We ran r²SCAN+U on TlNiInI6 (P-1) and found that its ρ_calc is 4.74 g/cm3 and its E_hull (compound itself excluded from the hull) is 16 meV/atom.
Experimentally, GeS2 (orthorhombic, Fdd2) has a density of 3.01 g/cm³. Experimentally, GeS2 (phase not stated) has a cohesive energy of 3.63 eV per atom (heats of formation). We ran r²SCAN+rVV10 on GeS2 (Pnma) and found that its ρ_calc is 3.28 g/cm3 and its cohesive energy (E_coh) is 3.78 eV/atom.
We ran r²SCAN on Ag3B2 (P-1) and found that its ρ_calc is 8.59 g/cm3, its E_hull (compound itself excluded from the hull) is 96 meV/atom, its cohesive energy (E_coh) is 4.10 eV/atom and its electronic density of states at the Fermi level N(EF) is 0.19 per eV per atom.
We ran r²SCAN on Sr2Y2Se5 (P4/mmm) and found that its ρ_calc is 4.64 g/cm3, its E_hull (compound itself excluded from the hull) is 293 meV/atom, its cohesive energy (E_coh) is 4.72 eV/atom and its electronic density of states at the Fermi level N(EF) is 0.09 per eV per atom.